First-principles data

formula	space group	theory	ρ [g/cm³]	average nearest-neighbor distance ⟨d<sub>NN</sub>⟩ [Å]	unit-cell parameter a [Å]	c-axis length [Å]	average Mo-site bond length (6 nearest neighbors) [Å]
TaMoS<sub>2</sub>Te<sub>2</sub>	P3m1	r2SCAN+D3(BJ)	7.495	2.578	3.392	26.52	2.516